Relaxed structures from a DFT study of interstitial H near the interface of HfO2 on GaAs(110)

They can include metastable forms and reference structures, such as a clean host or a free molecule. Learned potentials proposed many of the starting structures, and made any amorphous part.

A periodic cell (As96Ga96H9Hf78O156, charge +1), relaxed in HSE06:
435
Lattice="11.3358 12.0234 0 -11.3358 12.0234 0 -0.0142 0.5917 27.5038" pbc="T T T"
As -4.28 12.127 0.046
As 7.047 12.134 -0.003
Ga 8.211 14.291 0.109
As -10.082 12.134 0.302
As 1.239 12.13 0.307
As -4.366 16.368 0.267
As 6.897 16.392 0.285
As 1.331 4.038 0.431
Ga -8.497 14.069 0.429
Ga 2.828 14.07 0.444
As 1.319 16.061 0.436
Ga -2.635 10.348 0.509
Ga 8.699 10.378 0.477
Ga -3.164 14.224 0.497
Ga -2.829 6.151 0.637
Ga -8.672 10.161 0.572
Ga 2.658 10.153 0.573
Ga -2.801 18.198 0.64
As 1.293 8.077 0.719
As -4.002 8.303 0.657
As 7.343 8.312 0.65
As 1.295 20.107 0.719
Ga 2.633 6.025 0.791
Ga 2.626 18.051 0.801
As -1.522 2.174 2.191
Ga -5.51 12.19 2.246
Ga 5.852 12.207 2.201
As -1.462 14.187 2.33
Ga 0.022 0.231 2.403
As -7.033 10.228 2.384
As 4.312 10.241 2.371
Ga 0.049 12.206 2.43
As -7.034 14.141 2.415
As 4.3 14.138 2.417
Ga -5.661 16.188 2.412
Ga 5.662 16.193 2.415
Ga -0.023 4.078 2.459
As 4.336 6.202 2.488
Ga -5.634 8.231 2.514
Ga 5.707 8.241 2.504
Ga 0 16.141 2.478
As 4.319 18.226 2.506
As -1.38 6.129 2.567
As -1.37 10.23 2.576
As -1.371 18.172 2.577
As -1.375 22.276 2.554
Ga -0.073 8.182 2.711
Ga -0.072 20.236 2.708
Ga 8.519 14.18 4.305
As 1.468 4.153 4.408
Ga -8.469 10.241 4.418
Ga 2.884 10.231 4.412
As -9.901 12.239 4.427
As -4.254 12.186 4.377
As 1.449 12.228 4.449
As 7.082 12.195 4.351
Ga -2.828 14.175 4.394
As -4.252 16.174 4.428
As 1.477 16.178 4.427
As 7.079 16.169 4.423
Ga -2.86 6.149 4.513
Ga 2.872 6.175 4.484
As -4.229 8.191 4.506
As 7.109 8.199 4.499
Ga -2.836 10.211 4.528
Ga 8.502 10.224 4.51
Ga -8.414 14.186 4.45
Ga 2.929 14.181 4.452
Ga -2.859 18.182 4.518
Ga 2.866 18.212 4.498
As 1.484 8.201 4.557
As 1.474 20.233 4.563
As -1.406 2.183 6.339
Ga 0.033 4.173 6.4
As -7.081 10.206 6.44
As 4.263 10.206 6.438
Ga -5.649 12.193 6.394
Ga 5.696 12.196 6.378
As -1.393 14.203 6.387
Ga 0.035 16.202 6.414
Ga 0.023 0.191 6.456
As -1.395 6.178 6.469
As 4.284 6.183 6.489
Ga -5.66 8.203 6.489
Ga 0.027 8.185 6.534
Ga 5.68 8.202 6.485
As -1.382 10.193 6.5
Ga 0.028 12.202 6.471
As -7.06 14.191 6.48
As 4.279 14.19 6.482
Ga -5.653 16.192 6.456
Ga 5.688 16.191 6.453
As -1.395 18.204 6.474
As 4.285 18.206 6.495
Ga 0.019 20.218 6.537
As -1.386 22.226 6.49
As 1.462 4.189 8.386
As -4.216 12.184 8.377
As 7.12 12.187 8.369
Ga -2.82 14.205 8.388
Ga 8.519 14.207 8.358
As 1.466 16.213 8.395
Ga -2.823 6.187 8.467
Ga 2.871 6.189 8.504
As -4.236 8.204 8.481
As 1.452 8.183 8.517
As 7.102 8.205 8.478
Ga -8.501 10.213 8.455
Ga -2.787 10.186 8.513
Ga 2.842 10.21 8.454
Ga 8.549 10.19 8.506
As -9.926 12.206 8.493
As 1.416 12.202 8.502
Ga -8.49 14.188 8.478
Ga 2.849 14.187 8.48
As -4.242 16.204 8.458
As 7.094 16.204 8.457
Ga -2.824 18.21 8.47
Ga 2.872 18.216 8.508
As 1.449 20.208 8.517
As -1.357 2.209 10.337
Ga -5.66 12.191 10.349
Ga 5.679 12.192 10.346
Ga 0.065 4.204 10.371
As -1.353 14.231 10.355
Ga -5.707 16.202 10.446
Ga 0.068 16.227 10.379
Ga 5.631 16.202 10.447
As -1.403 6.176 10.458
As 4.265 6.212 10.529
Ga 0.056 8.143 10.535
Ga -5.685 8.238 10.464
Ga 5.653 8.236 10.46
As -7.134 10.221 10.476
As -1.336 10.162 10.518
As 4.206 10.22 10.476
As -7.094 14.18 10.488
As 4.244 14.18 10.49
As -1.401 18.2 10.459
As 4.266 18.235 10.531
Ga 0.055 20.169 10.535
As -1.336 22.188 10.513
Ga 0.022 24.235 10.547
Ga 0.025 12.207 10.554
As -4.05 12.187 12.206
As 7.286 12.189 12.207
As 1.527 4.174 12.333
Ga -2.841 14.306 12.264
Ga 8.495 14.308 12.253
As 1.53 16.196 12.339
Ga -2.952 6.217 12.362
As -4.306 16.223 12.44
As 7.026 16.221 12.445
Ga -2.948 18.241 12.362
As -4.311 8.233 12.466
As 7.029 8.235 12.462
Ga -2.765 10.121 12.503
Ga 8.573 10.124 12.499
Ga -8.6 10.212 12.496
Ga 2.741 10.209 12.498
As 1.457 8.116 12.572
As -9.971 12.235 12.643
As 1.37 12.232 12.646
Ga -8.428 14.156 12.585
Ga 2.911 14.154 12.588
As 1.456 20.14 12.571
Ga 2.972 6.147 12.657
Ga 2.974 18.171 12.657
Ga -5.66 12.104 13.924
Ga 5.682 12.103 13.932
As -1.319 2.346 14.203
Ga -0.007 4.502 14.151
As -1.313 14.366 14.209
Ga -0.004 16.526 14.157
As -1.664 6.245 14.408
Ga -0.157 8.201 14.416
As -7.179 10.238 14.409
As 4.16 10.237 14.413
As -1.66 18.271 14.408
Ga -0.153 20.227 14.419
Ga -5.692 8.253 14.519
Ga 5.651 8.255 14.515
Ga -5.644 16.19 14.522
Ga 5.69 16.186 14.534
Ga -0.206 12.231 14.623
Ga 11.126 12.238 14.624
As -6.987 14.089 14.559
As 4.349 14.085 14.566
As -1.54 10.198 14.68
As -1.538 22.225 14.679
As 4.301 6.191 14.759
As 4.295 18.211 14.76
H -2.354 14.418 15.309
H 8.972 14.423 15.299
O 1.151 5.059 15.437
O 1.149 17.073 15.45
O -4.864 11.693 15.594
O 6.473 11.69 15.606
H -4.741 8.477 15.743
H 6.605 8.477 15.736
O -4.319 16.163 15.955
O 7.011 16.156 15.969
O 0.4 8.032 16.315
O 0.404 20.055 16.315
O 0.074 0.746 16.513
O 0.086 12.762 16.51
Hf -6.972 11.953 16.608
Hf 4.364 11.951 16.613
Hf -3.014 5.619 16.733
Hf -3.008 17.647 16.73
Hf 1.563 6.274 16.819
Hf 1.572 18.296 16.822
O -2.677 7.891 17.209
O -2.675 19.929 17.211
O -2.286 3.822 17.314
Hf -1.106 9.066 17.327
O -2.279 15.851 17.307
Hf -1.102 21.108 17.32
O -4.805 6.307 17.442
Hf -4.112 11.62 17.375
Hf 7.218 11.616 17.391
O -4.803 18.337 17.432
O -8.602 10.781 17.477
O 2.726 10.779 17.485
O -8.264 13.241 17.455
O -5.481 13.228 17.463
O 3.081 13.238 17.474
O 5.857 13.229 17.471
Hf -0.952 2.342 17.639
O 3.233 7.512 17.631
Hf -0.947 14.363 17.624
Hf -4.418 14.898 17.603
Hf 6.92 14.9 17.632
O 3.242 19.531 17.632
O 2.891 4.94 17.698
O -2.802 13.342 17.68
O 8.532 13.339 17.716
O 2.893 16.96 17.713
O -5.969 10.53 17.769
O 5.36 10.53 17.776
O -2.37 10.656 17.794
O 8.967 10.666 17.82
O -6.246 15.819 17.86
O 5.092 15.82 17.873
Hf 4.633 5.965 17.99
Hf 4.636 17.98 18.014
O 0.243 5.568 18.057
Hf -10.039 12.22 18.053
Hf 1.3 12.225 18.059
O 0.251 17.604 18.067
O 1.076 2.487 18.203
O 1.083 14.504 18.204
Hf -8.142 15.07 18.368
Hf 3.207 15.066 18.388
Hf -7.634 9.32 18.466
Hf 3.694 9.319 18.477
O -2.616 5.96 18.74
O 0.027 10.453 18.691
O -2.615 17.992 18.738
O 0.062 22.474 18.663
Hf -3.912 7.573 18.925
Hf -3.915 19.607 18.914
O -0.519 0.965 19.132
O -0.71 7.96 19.063
O -0.518 12.987 19.121
O -0.708 19.999 19.056
O -6.058 7.765 19.235
O 5.272 7.764 19.229
O -4.069 11.793 19.48
O 7.245 11.803 19.497
Hf -0.79 5.947 19.644
Hf -1.991 11.699 19.565
Hf 9.317 11.736 19.588
O -4.187 15.254 19.638
Hf -0.785 17.998 19.643
O -0.919 3.489 19.68
O 7.149 15.258 19.671
O -0.908 15.51 19.663
O 2.142 9.1 19.868
O -3.654 9.28 19.876
O 7.662 9.283 19.88
O 2.152 21.124 19.86
O 2.249 3.771 20.045
O -9.406 12.719 19.983
O 1.928 12.719 19.993
O -7.009 14.176 20.027
O -6.432 17.275 19.971
O 4.896 17.268 19.997
O 4.331 14.181 20.057
O 2.243 15.788 20.054
O -7.125 10.373 20.21
O 4.204 10.369 20.225
Hf 0.717 2.432 20.429
Hf 0.153 9.18 20.379
Hf 0.718 14.45 20.429
Hf 0.16 21.224 20.36
Hf -5.052 10.492 20.634
Hf 6.274 10.492 20.656
O -4.091 6.828 20.827
O -4.091 18.857 20.819
Hf -2.563 3.414 20.931
O -2.396 13.289 20.936
Hf -2.555 15.436 20.876
Hf -5.83 15.499 20.92
O 8.931 13.299 20.976
Hf 5.52 15.492 20.977
O 0.662 6.392 21.053
O -1.219 10.631 21.095
O 0.67 18.415 21.055
O -1.224 22.654 21.075
O -1.939 5.306 21.234
Hf 5.254 6.816 21.246
Hf -7.848 12.627 21.235
Hf 3.487 12.626 21.249
O -1.936 17.327 21.223
Hf 5.257 18.847 21.251
O 3.288 7.079 21.45
O 3.285 19.106 21.461
Hf 2.261 5.176 21.561
O -5.914 12.116 21.601
O 5.415 12.115 21.625
Hf 2.268 17.195 21.567
O -1.283 8.07 21.687
Hf -8.211 9.181 21.731
Hf 3.115 9.172 21.746
O -1.278 20.095 21.674
O -6.052 8.844 21.881
O 5.283 8.83 21.888
O 0.158 1.306 22.083
O 0.898 3.707 22.113
O 0.158 13.313 22.096
O 0.9 15.717 22.12
O -4.131 16.371 22.072
O 7.209 16.362 22.122
O 1.136 8.929 22.236
O -7.228 16.311 22.236
O 1.14 20.972 22.221
O -3.806 10.864 22.336
O 4.095 16.298 22.258
O 7.516 10.853 22.353
Hf -3.173 6.268 22.584
O -8.277 11.076 22.558
O 3.05 11.068 22.572
O -8.443 13.904 22.582
O 2.881 13.889 22.606
Hf -3.169 18.302 22.559
Hf -2.143 9.588 22.746
O 5.915 14.347 22.725
O -5.412 14.352 22.677
Hf -2.14 21.618 22.735
Hf -1.684 12.924 22.814
O -2.031 15.011 22.8
O -2.027 3.004 22.858
Hf 9.664 12.939 22.865
Hf 0.216 19.308 23.046
Hf 0.193 7.257 23.062
O -5.468 6.521 23.178
O -5.439 18.521 23.173
O -3.597 8.28 23.336
O -3.59 20.295 23.331
O 1.777 5.908 23.383
Hf -5.083 12.265 23.39
Hf 6.248 12.277 23.415
O 1.768 17.925 23.383
O -1.36 6.076 23.625
O -1.353 18.128 23.606
Hf 0.946 2.425 23.738
Hf 0.953 14.434 23.738
O -1.313 11.172 23.798
O 10.029 11.162 23.793
Hf -5.537 8.654 23.912
Hf 5.804 8.658 23.915
O -7.809 8.862 23.95
Hf -7.126 15.064 23.949
Hf -3.805 15.215 23.868
O 3.531 8.832 23.951
O -3.435 13.184 24.002
O 7.904 13.168 24.041
Hf 4.215 15.07 23.976
Hf 7.587 15.211 24.012
O -1.086 8.62 24.188
O -1.073 20.648 24.173
O -5.791 10.611 24.308
O 5.524 10.607 24.309
O -3.534 5.326 24.482
O -6.744 12.981 24.467
O 4.578 12.981 24.499
O -3.505 17.292 24.473
O -0.619 1.461 24.61
Hf -7.923 11.382 24.551
Hf 3.398 11.393 24.559
O -0.667 13.516 24.644
O -9.615 12.447 24.66
O 1.682 12.446 24.657
O 2.421 3.229 24.83
O 4.009 5.041 24.789
O 2.403 15.26 24.834
O 3.998 17.071 24.796
O 0.179 4.242 24.894
O 0.152 16.279 24.905
O -5.409 15.556 24.985
O 5.912 15.57 25.02
O 0.875 7.292 25.168
Hf -5.518 17.696 25.174
Hf 5.811 17.712 25.197
O 0.886 19.321 25.16
Hf 2.027 5.258 25.285
O 0.946 9.886 25.343
Hf -1.523 17.188 25.334
Hf 2.026 17.295 25.289
O 0.965 21.914 25.336
Hf -1.529 5.093 25.375
Hf -0.054 11.66 25.398
H -1.708 14.574 25.434
Hf -0.029 23.713 25.393
O -5.656 7.628 25.56
O 5.712 7.606 25.553
O -2.379 15.276 25.642
Hf 2.539 8.544 25.671
Hf 2.554 20.575 25.679
O -2.528 3.38 25.786
Hf -0.612 8.568 26.091
Hf -0.593 20.63 26.076
O -7.915 10.327 26.314
O 3.403 10.323 26.308
O 3.108 6.777 26.413
O 3.102 18.799 26.423
O -1.602 6.782 26.571
O -1.336 10.431 26.605
O -1.595 18.841 26.556
O -1.323 22.475 26.594
H -7.444 14.642 26.783
H 3.864 14.637 26.782
H 6.435 8.838 26.956
H -4.907 8.854 26.959

A periodic cell (As96Ga96H9Hf78O156, net moment 1 μB), relaxed in HSE06:
435
Lattice="11.3358 12.0234 0 -11.3358 12.0234 0 -0.0142 0.5917 27.5038" pbc="T T T"
As 7.052 12.14 0.004
As -4.166 12.252 0.061
Ga 8.21 14.297 0.117
As -4.336 16.328 0.248
As -10.072 12.132 0.302
As 1.218 12.14 0.319
As 6.899 16.401 0.29
As 1.345 4.04 0.434
Ga -8.482 14.069 0.433
Ga 2.81 14.078 0.445
Ga -2.791 14.299 0.422
As 1.295 16.064 0.448
Ga -2.636 10.397 0.509
Ga 8.699 10.377 0.483
Ga -2.832 6.169 0.64
Ga -8.655 10.162 0.58
Ga 2.644 10.168 0.577
Ga -2.824 18.186 0.624
As 1.294 8.079 0.721
As -3.988 8.329 0.658
As 7.344 8.32 0.656
As 1.301 20.112 0.721
Ga 2.646 6.03 0.796
Ga 2.619 18.043 0.81
As -1.514 2.176 2.192
Ga -5.434 12.226 2.206
Ga 5.845 12.212 2.203
Ga 0.03 0.229 2.401
As 4.308 10.245 2.373
As -7.001 10.259 2.378
As -7.008 14.141 2.408
As 4.296 14.145 2.417
Ga -5.625 16.181 2.37
Ga 5.657 16.201 2.417
Ga -0.016 4.083 2.456
As 4.353 6.197 2.492
Ga -5.629 8.246 2.509
Ga 5.706 8.245 2.503
Ga 0.059 12.219 2.473
As -1.429 14.179 2.505
Ga 0.007 16.125 2.521
As 4.323 18.238 2.508
As -1.376 6.132 2.567
As -1.361 10.235 2.579
As -1.375 18.162 2.564
As -1.366 22.275 2.556
Ga -0.071 8.19 2.716
Ga -0.076 20.222 2.707
Ga 8.523 14.183 4.303
As 1.479 4.154 4.404
Ga -8.452 10.245 4.401
Ga 2.897 10.229 4.425
As -9.889 12.243 4.424
As -4.244 12.196 4.388
As 7.085 12.196 4.351
Ga -8.395 14.188 4.436
As -4.246 16.17 4.426
As 7.083 16.173 4.422
Ga -2.857 6.155 4.51
Ga 2.884 6.179 4.48
As -4.222 8.199 4.504
As 7.114 8.197 4.499
Ga -2.826 10.222 4.527
Ga 8.505 10.223 4.507
As 1.472 12.222 4.477
Ga -2.808 14.176 4.495
Ga 2.936 14.186 4.461
As 1.501 16.194 4.452
Ga -2.852 18.176 4.51
Ga 2.882 18.224 4.509
As 1.492 8.201 4.56
As 1.482 20.239 4.559
As -1.399 2.185 6.336
Ga 0.032 0.193 6.449
Ga 0.041 4.176 6.393
As -7.077 10.208 6.439
As 4.279 10.201 6.448
Ga -5.642 12.192 6.392
Ga 5.704 12.196 6.38
Ga -5.643 16.194 6.447
Ga 0.048 16.208 6.43
As -1.388 6.181 6.467
As 4.291 6.183 6.492
Ga -5.648 8.211 6.489
Ga 0.033 8.19 6.533
Ga 5.693 8.198 6.486
As -1.375 10.198 6.505
Ga 0.038 12.206 6.489
As -7.052 14.193 6.476
As -1.377 14.21 6.471
As 4.291 14.192 6.489
Ga 5.696 16.195 6.455
As -1.388 18.206 6.473
As 4.3 18.215 6.506
Ga 0.027 20.218 6.532
As -1.379 22.228 6.488
As 1.467 4.191 8.383
As -4.212 12.187 8.385
As 7.13 12.187 8.371
Ga -2.812 14.207 8.442
Ga 8.527 14.209 8.355
As 1.478 16.217 8.409
Ga -2.815 6.191 8.464
Ga 2.878 6.191 8.502
As -4.226 8.21 8.484
As 1.458 8.185 8.518
As 7.114 8.202 8.481
Ga -8.495 10.213 8.451
Ga -2.78 10.193 8.516
Ga 2.853 10.208 8.459
Ga 8.558 10.189 8.504
As -9.92 12.207 8.49
As 1.429 12.201 8.517
Ga -8.483 14.19 8.471
Ga 2.859 14.188 8.484
As -4.238 16.204 8.461
As 7.103 16.207 8.458
Ga -2.814 18.206 8.469
Ga 2.883 18.22 8.514
As 1.454 20.208 8.518
As -1.35 2.21 10.336
Ga 5.688 12.192 10.347
Ga 0.071 4.205 10.366
Ga -5.657 12.191 10.35
As -1.344 14.231 10.4
Ga -5.703 16.204 10.442
Ga 0.077 16.227 10.389
Ga 5.639 16.204 10.447
As -1.397 6.179 10.457
As 4.269 6.213 10.532
Ga 0.062 8.146 10.534
Ga -5.678 8.24 10.464
Ga 5.663 8.233 10.461
As -7.132 10.221 10.476
As -1.33 10.164 10.521
As 4.218 10.218 10.479
Ga -11.307 12.212 10.544
As -7.091 14.181 10.485
As 4.254 14.18 10.493
As -1.395 18.197 10.462
As 4.274 18.238 10.538
Ga 0.061 20.166 10.535
As -1.329 22.186 10.513
Ga 0.035 12.207 10.564
As -4.05 12.188 12.211
As 7.294 12.188 12.208
As 1.531 4.174 12.33
Ga -2.843 14.307 12.295
Ga 8.503 14.308 12.251
As 1.541 16.196 12.346
Ga -2.947 6.218 12.36
As -4.306 16.225 12.441
As 7.034 16.221 12.445
Ga -2.941 18.239 12.365
As -4.305 8.236 12.466
As 7.036 8.232 12.464
Ga -2.76 10.124 12.504
Ga 8.579 10.123 12.498
Ga -8.601 10.208 12.492
Ga 2.752 10.205 12.498
As 1.462 8.116 12.571
As -9.969 12.233 12.643
As 1.384 12.228 12.649
Ga -8.427 14.156 12.579
Ga 2.922 14.154 12.59
As 1.458 20.136 12.574
Ga 2.975 6.148 12.656
Ga 2.983 18.171 12.664
Ga -5.669 12.101 13.919
Ga 5.69 12.102 13.934
Ga -0.003 4.502 14.148
As -1.313 2.345 14.201
As -1.301 14.364 14.226
Ga 0.004 16.528 14.16
As -1.661 6.242 14.407
Ga -0.156 8.199 14.411
As -7.184 10.232 14.407
As 4.169 10.234 14.412
As -1.656 18.268 14.412
Ga -0.151 20.226 14.423
Ga -5.685 8.255 14.518
Ga 5.658 8.253 14.515
Ga -5.648 16.193 14.516
Ga 5.699 16.184 14.533
Ga -0.194 12.223 14.616
Ga 11.126 12.236 14.626
As -6.991 14.09 14.556
As 4.358 14.084 14.566
As -1.534 10.195 14.674
As -1.537 22.223 14.68
As 4.301 6.193 14.759
As 4.307 18.21 14.764
H -2.323 14.402 15.345
H 8.978 14.426 15.297
O 1.156 5.061 15.431
O 1.162 17.083 15.445
O -4.874 11.686 15.586
O 6.479 11.688 15.608
H -4.737 8.486 15.743
H 6.61 8.474 15.738
O -4.322 16.165 15.943
O 7.016 16.151 15.967
O 0.397 8.032 16.311
O 0.402 20.06 16.319
O 0.067 0.74 16.515
O 0.092 12.751 16.497
Hf -6.984 11.947 16.605
Hf 4.365 11.947 16.612
Hf -3.011 5.617 16.735
Hf -3.013 17.646 16.733
Hf 1.554 6.273 16.82
Hf 1.57 18.3 16.826
O -2.677 7.873 17.206
O -2.679 19.926 17.211
O -2.285 3.819 17.314
Hf -1.112 9.056 17.325
O -2.291 15.846 17.306
Hf -1.108 21.108 17.325
O -4.807 6.3 17.436
Hf -4.121 11.612 17.365
Hf 7.216 11.615 17.397
O -8.277 13.236 17.448
O -4.808 18.334 17.426
O -8.613 10.776 17.477
O 2.724 10.775 17.48
O -5.494 13.218 17.454
O 3.08 13.236 17.465
O 5.853 13.228 17.471
Hf -0.958 2.336 17.643
O 3.221 7.513 17.625
Hf -0.951 14.358 17.604
Hf -4.434 14.891 17.581
Hf 6.917 14.898 17.633
O 3.238 19.526 17.63
O 2.879 4.943 17.7
O -2.807 13.332 17.659
O 8.523 13.34 17.712
O 2.888 16.959 17.714
O -5.982 10.523 17.76
O 5.356 10.529 17.775
O -2.38 10.644 17.768
O 8.967 10.671 17.822
O -6.262 15.816 17.837
O 5.088 15.817 17.864
O 0.225 5.564 18.047
Hf 4.625 5.967 17.981
Hf 1.302 12.225 18.049
Hf 4.634 17.976 18.011
Hf -10.049 12.212 18.058
O 0.24 17.609 18.058
O 1.066 2.482 18.204
O 1.081 14.505 18.186
Hf -8.156 15.068 18.36
Hf 3.203 15.064 18.384
Hf -7.642 9.315 18.465
Hf 3.692 9.315 18.479
O -2.624 5.95 18.746
O 0.008 10.449 18.69
O -2.625 17.985 18.739
O 0.059 22.467 18.668
Hf -3.919 7.562 18.928
Hf -3.927 19.606 18.915
O -0.715 7.954 19.062
O -0.515 12.983 19.096
O 10.806 12.982 19.136
O -0.721 19.997 19.061
O -6.061 7.756 19.231
O 5.265 7.77 19.216
Hf -1.987 11.687 19.539
O -4.073 11.773 19.462
O 7.239 11.804 19.501
Hf -0.796 5.94 19.645
Hf 9.309 11.73 19.601
O -4.213 15.241 19.606
O -0.904 15.514 19.636
Hf -0.79 17.999 19.643
O -0.925 3.485 19.684
O 7.146 15.255 19.672
O 2.134 9.104 19.866
O -3.649 9.269 19.865
O 7.657 9.29 19.866
O 2.143 21.116 19.859
O 2.238 3.774 20.042
O -9.416 12.71 19.984
O 1.93 12.725 19.979
O -7.029 14.174 20.007
O 2.24 15.787 20.049
O -6.434 17.282 19.952
O 4.9 17.261 19.992
O 4.33 14.18 20.051
O -7.129 10.351 20.205
O 4.197 10.372 20.223
Hf 0.712 2.429 20.435
Hf 0.144 9.177 20.382
Hf 0.711 14.451 20.415
Hf 0.155 21.213 20.369
Hf -5.055 10.478 20.623
Hf 6.268 10.487 20.66
O -4.099 6.824 20.831
Hf -2.566 15.443 20.82
O -4.099 18.871 20.818
Hf -2.568 3.412 20.937
O -2.398 13.277 20.874
Hf -5.846 15.5 20.896
O 0.653 6.398 21.049
O 8.925 13.295 20.983
Hf 5.516 15.487 20.979
O -1.228 10.638 21.092
O 0.664 18.416 21.051
O -1.226 22.643 21.08
O -1.945 5.304 21.237
Hf -7.856 12.631 21.234
Hf 3.482 12.623 21.244
O -1.938 17.327 21.216
Hf 5.248 6.804 21.256
Hf 5.249 18.835 21.257
O 3.279 7.08 21.438
O 3.279 19.1 21.456
Hf 2.248 5.179 21.559
O -5.924 12.102 21.577
O 5.41 12.114 21.624
Hf 2.257 17.193 21.568
O -1.288 8.074 21.687
Hf -8.218 9.175 21.733
Hf 3.112 9.171 21.745
O -1.294 20.082 21.684
O -6.058 8.833 21.88
O 5.276 8.827 21.882
O -4.147 16.385 22.02
O 0.147 1.307 22.086
O 0.882 3.712 22.111
O 0.165 13.303 22.068
O 0.89 15.714 22.109
O 7.204 16.36 22.125
O 1.131 8.929 22.234
O -7.235 16.332 22.218
O 1.132 20.961 22.222
O -3.822 10.847 22.321
O 7.516 10.857 22.35
O 4.091 16.302 22.255
Hf -3.181 6.265 22.59
O -8.285 11.075 22.551
O 3.04 11.069 22.567
O -8.464 13.917 22.562
O 2.88 13.889 22.6
O -5.455 14.349 22.628
Hf -3.164 18.314 22.561
Hf -2.155 9.586 22.745
O 5.909 14.346 22.726
O -2.044 14.985 22.704
Hf -2.143 21.617 22.745
Hf -1.691 12.911 22.756
O -2.034 3.005 22.864
Hf 9.656 12.939 22.877
Hf 0.186 7.261 23.068
Hf 0.201 19.294 23.061
O -5.475 6.515 23.183
O -5.455 18.532 23.171
O -3.605 8.274 23.339
O -3.595 20.301 23.334
O 1.771 5.911 23.382
Hf -5.101 12.266 23.369
Hf 6.24 12.274 23.417
O 1.759 17.917 23.385
O -1.366 6.077 23.626
O -1.359 18.117 23.628
Hf 0.936 2.43 23.741
Hf 0.949 14.427 23.723
O -1.327 11.171 23.785
O 10.023 11.162 23.799
Hf -3.817 15.23 23.795
Hf 5.793 8.643 23.917
Hf -5.546 8.656 23.913
O 3.52 8.832 23.949
O -7.814 8.859 23.948
O -3.445 13.184 23.92
Hf -7.132 15.076 23.93
O 7.895 13.168 24.048
Hf 4.209 15.071 23.976
Hf 7.581 15.211 24.021
O -1.094 8.62 24.19
O -1.071 20.651 24.177
O -5.799 10.612 24.299
O 5.513 10.603 24.299
O -6.761 12.982 24.442
O -3.533 17.311 24.445
O -3.541 5.327 24.486
Hf -7.933 11.379 24.549
O 4.571 12.981 24.499
O -0.625 1.46 24.616
Hf 3.387 11.395 24.557
O -0.677 13.509 24.596
O -9.619 12.454 24.655
O 1.672 12.45 24.653
O 2.416 3.235 24.819
O 4.01 5.041 24.795
O 2.395 15.255 24.825
O 3.989 17.067 24.799
O 0.174 4.247 24.899
O -5.411 15.548 24.939
O 0.149 16.277 24.909
O 5.905 15.569 25.024
O 0.871 7.298 25.166
Hf -5.507 17.682 25.207
Hf 5.8 17.713 25.204
O 0.887 19.323 25.163
Hf 2.03 5.263 25.287
O 0.938 9.895 25.337
H -1.725 14.54 25.25
Hf 2.012 17.287 25.298
O 0.971 21.918 25.334
Hf -1.533 5.098 25.379
Hf -0.072 11.666 25.388
O -2.399 15.261 25.37
Hf -1.545 17.144 25.365
Hf -0.027 23.707 25.399
O -5.666 7.63 25.561
O 5.711 7.602 25.556
Hf 2.531 8.551 25.674
Hf 2.552 20.572 25.686
O -2.531 3.384 25.789
Hf -0.616 8.579 26.095
Hf -0.599 20.618 26.085
O -7.911 10.327 26.312
O 3.393 10.333 26.307
O 3.104 6.784 26.411
O 3.096 18.792 26.428
O -1.617 18.86 26.548
O -1.603 6.787 26.572
O -1.336 10.438 26.6
O -1.321 22.472 26.598
H -7.448 14.641 26.77
H 3.852 14.645 26.787
H -4.899 8.873 26.963
H 6.433 8.865 26.962
